Q: What does r2SCAN give for trigonal MgZn4S5 (P3m1) (remark: signs depend on the cell's orientation)?
A: The piezoelectric strain coefficient (d15) is 6.4 pC/N, the piezoelectric strain coefficient (d22) is 0.8 pC/N, the piezoelectric strain coefficient (d31) is 1.6 pC/N and the piezoelectric strain coefficient (d33) is -2.7 pC/N.

Q: What does r²SCAN+rVV10 and r²SCAN give for monoclinic MgZn2Te3 (Cc) (remark: signs depend on the cell's orientation)?
A: The piezoelectric strain coefficient (d31) is 0.2 pC/N, the piezoelectric strain coefficient (d32) is 0.3 pC/N, the piezoelectric strain coefficient (d33) is -0.6 pC/N and the piezoelectric strain coefficient (d35) is -0.1 pC/N.

Q: What does r2SCAN give for orthorhombic Ca2ScGaS5 (Cmc2_1) (remark: signs depend on the cell's orientation)?
A: The piezoelectric strain coefficient (d15) is 8.0 pC/N, the piezoelectric strain coefficient (d24) is 1.8 pC/N, the piezoelectric strain coefficient (d31) is 1.5 pC/N, the piezoelectric strain coefficient (d32) is -2.1 pC/N and the piezoelectric strain coefficient (d33) is 7.9 pC/N.

Task: estimate the r2SCAN result for chalcopyrite magnesium germanium phosphide (remark: signs depend on the cell's orientation).
Answer: piezoelectric strain coefficient (d14) 2.1 pC/N and piezoelectric strain coefficient (d36) 4.6 pC/N

Task: estimate the r2SCAN result for hexagonal Tl3PO4 (thallium(I) phosphate) (P6_3) (remark: signs depend on the cell's orientation).
Answer: piezoelectric strain coefficient (d14) -0.5 pC/N, piezoelectric strain coefficient (d15) 1.4 pC/N, piezoelectric strain coefficient (d31) -2.1 pC/N and piezoelectric strain coefficient (d33) -8.3 pC/N

Q: What does r2SCAN give for Ba4Lu6O13 (Iba2) (remark: signs depend on the cell's orientation)?
A: The piezoelectric strain coefficient (d15) is -2.8 pC/N, the piezoelectric strain coefficient (d24) is -2.4 pC/N, the piezoelectric strain coefficient (d31) is 0.1 pC/N, the piezoelectric strain coefficient (d32) is -3.1 pC/N and the piezoelectric strain coefficient (d33) is -0.4 pC/N.

Task: estimate the r²SCAN+U+rVV10 and HSE06 result for orthorhombic MnMoTeO6 (P2_12_12) (remark: signs depend on the cell's orientation).
Answer: piezoelectric strain coefficient (d14) -7.7 pC/N, piezoelectric strain coefficient (d25) -15.2 pC/N and piezoelectric strain coefficient (d36) -2.1 pC/N

Task: estimate the r²SCAN+rVV10 and r²SCAN result for CdIn4P4Se (R3m) (remark: signs depend on the cell's orientation).
Answer: piezoelectric strain coefficient (d15) -1.6 pC/N, piezoelectric strain coefficient (d22) -0.8 pC/N, piezoelectric strain coefficient (d31) -0.7 pC/N and piezoelectric strain coefficient (d33) 1.3 pC/N

Q: What does r2SCAN give for Zn2TaN3 (Cmc21) (remark: signs depend on the cell's orientation)?
A: The piezoelectric strain coefficient (d15) is -2.5 pC/N, the piezoelectric strain coefficient (d24) is -4.4 pC/N, the piezoelectric strain coefficient (d31) is -0.8 pC/N, the piezoelectric strain coefficient (d32) is -3.9 pC/N and the piezoelectric strain coefficient (d33) is 5.2 pC/N.

Task: estimate the r²SCAN+rVV10 and r²SCAN result for rhombohedral Mg2TeS (R3m) (remark: signs depend on the cell's orientation).
Answer: piezoelectric strain coefficient (d15) -5.8 pC/N, piezoelectric strain coefficient (d22) -2.7 pC/N, piezoelectric strain coefficient (d31) -2.2 pC/N and piezoelectric strain coefficient (d33) 5.6 pC/N

Q: What does r2SCAN give for monoclinic LaTiTaO6 (C2) (remark: signs depend on the cell's orientation)?
A: The piezoelectric strain coefficient (d34) is -0.3 pC/N and the piezoelectric strain coefficient (d36) is 2.2 pC/N.

Task: estimate the r2SCAN result for monoclinic Ag2MgSiSe3S (Cm) (remark: signs depend on the cell's orientation).
Answer: piezoelectric strain coefficient (d31) -6.8 pC/N, piezoelectric strain coefficient (d32) 6.8 pC/N, piezoelectric strain coefficient (d33) 0.5 pC/N and piezoelectric strain coefficient (d35) 0.3 pC/N

Task: estimate the r²SCAN+rVV10 and r²SCAN result for rhombohedral SnGeTe2 (R3m) (remark: signs depend on the cell's orientation).
Answer: piezoelectric strain coefficient (d15) -46.4 pC/N, piezoelectric strain coefficient (d22) 20.9 pC/N, piezoelectric strain coefficient (d31) 12.4 pC/N and piezoelectric strain coefficient (d33) -63.9 pC/N

Q: What does r2SCAN give for Aurivillius-phase SrBi2Ta2O9 (Cmc21) (remark: signs depend on the cell's orientation)?
A: The piezoelectric strain coefficient (d15) is -1.0 pC/N, the piezoelectric strain coefficient (d24) is 48.1 pC/N, the piezoelectric strain coefficient (d31) is 5.3 pC/N, the piezoelectric strain coefficient (d32) is 4.1 pC/N and the piezoelectric strain coefficient (d33) is 17.7 pC/N.

Task: estimate the r²SCAN+U+rVV10 and HSE06 result for monoclinic NH4V(NH3)O(PO4) (P2_1) (remark: signs depend on the cell's orientation).
Answer: piezoelectric strain coefficient (d14) 7.0 pC/N, piezoelectric strain coefficient (d16) -7.6 pC/N, piezoelectric strain coefficient (d21) -3.9 pC/N, piezoelectric strain coefficient (d22) -0.2 pC/N, piezoelectric strain coefficient (d23) 0.2 pC/N and piezoelectric strain coefficient (d25) 0.5 pC/N

Q: What does r2SCAN give for SrCaSn2O6 (Pmc21) (remark: signs depend on the cell's orientation)?
A: The piezoelectric strain coefficient (d15) is -2.2 pC/N, the piezoelectric strain coefficient (d24) is -2.2 pC/N, the piezoelectric strain coefficient (d31) is -0.2 pC/N, the piezoelectric strain coefficient (d32) is 0.1 pC/N and the piezoelectric strain coefficient (d33) is 0.0 pC/N.

Task: estimate the r²SCAN+U and HSE06 result for triclinic NbV2O6 (P1) (remark: signs depend on the cell's orientation).
Answer: piezoelectric strain coefficient (d11) -10.8 pC/N, piezoelectric strain coefficient (d12) 0.9 pC/N, piezoelectric strain coefficient (d13) 1.6 pC/N, piezoelectric strain coefficient (d14) -2.2 pC/N, piezoelectric strain coefficient (d15) -2.9 pC/N and piezoelectric strain coefficient (d16) -2.8 pC/N

Task: estimate the r²SCAN+U and HSE06 result for trigonal SrMnSeO6 (P312) (remark: signs depend on the cell's orientation).
Answer: piezoelectric strain coefficient (d14) -0.8 pC/N and piezoelectric strain coefficient (d22) -1.3 pC/N

Q: What does r²SCAN+U and HSE06 give for MnZrSnO6 (P42nm) (remark: signs depend on the cell's orientation)?
A: The piezoelectric strain coefficient (d15) is -0.3 pC/N, the piezoelectric strain coefficient (d31) is 0.3 pC/N and the piezoelectric strain coefficient (d33) is -0.5 pC/N.

Q: What does r2SCAN give for monoclinic Cu3P11 (Cm) (remark: signs depend on the cell's orientation)?
A: The piezoelectric strain coefficient (d11) is -0.7 pC/N, the piezoelectric strain coefficient (d12) is 0.1 pC/N, the piezoelectric strain coefficient (d13) is 0.2 pC/N, the piezoelectric strain coefficient (d15) is -1.2 pC/N, the piezoelectric strain coefficient (d24) is -0.4 pC/N and the piezoelectric strain coefficient (d26) is 1.6 pC/N.

Task: estimate the r2SCAN result for tetragonal CuBe2GaSe4 (I-42m) (remark: signs depend on the cell's orientation).
Answer: piezoelectric strain coefficient (d14) -3.4 pC/N and piezoelectric strain coefficient (d36) -1.9 pC/N

Q: What does r²SCAN and HSE06 give for CoAl2Cr3S8 (R3m) (remark: signs depend on the cell's orientation)?
A: The piezoelectric strain coefficient (d15) is 7.5 pC/N, the piezoelectric strain coefficient (d22) is 0.4 pC/N, the piezoelectric strain coefficient (d31) is -0.1 pC/N and the piezoelectric strain coefficient (d33) is -1.0 pC/N.

Q: What does r2SCAN give for hexagonal Y2CuAuO4 (P-6m2) (remark: signs depend on the cell's orientation)?
A: The piezoelectric strain coefficient (d22) is -0.5 pC/N.

Task: estimate the r²SCAN+rVV10 and r²SCAN result for hexagonal YInSeS (P-6m2) (remark: signs depend on the cell's orientation).
Answer: piezoelectric strain coefficient (d22) -2.9 pC/N